{"formula": "Pd5Cu3 intermetallic", "sg": "No. 65", "xc": "DFT (r2SCAN)", "interband ε2 (3 eV)": 9.6, "interband ε2 (5 eV)": 6.3}